Calculated properties

the aqueous conversion of [CuF4(H2O)2]⁻ (octahedral, triplet) to [CuF4(H2O)]⁻ (square pyramidal, singlet) (balanced with H2O(l)) was studied in ωB97M-V/SMD//B3LYP-D4 with 12 explicit outer waters and a learned potential's vibrations (remark: not checked against measurements; unsure by about 10 kJ/mol), where its standard Gibbs energy change at 25 °C equals 76.0 kJ/mol.